Computed values

We ran G₀W₀@r2SCAN (with r2SCAN's spin-orbit coupling added) on BeZnMgTe3 in No. 9 and found that its calculated least direct gap by G0W0 with spin-orbit coupling is 3.39 eV and its calculated excess of the least direct gap over the band gap by G0W0 with spin-orbit coupling is 0.12 eV.